Simulation summary

Sc4In2Al2ON7 [Cm], close pair by vdW-DF-cx -> calculated widest DOS gap near the Fermi level EF 0.975 eV, calculated energy separation between the highest filled and lowest empty states 0.000 eV
(100)-oriented HfPdGa2 surface [No. 62], slab thickness = 6.5 Å by PET-MAD-S 1.6 (machine-learned potential) -> surface formation energy 1.7 J m-2